Simulation summary

- CdAu₂Ca, (110)-oriented film, ~7 Å thick: optB86b-vdW electron work function 3.74 eV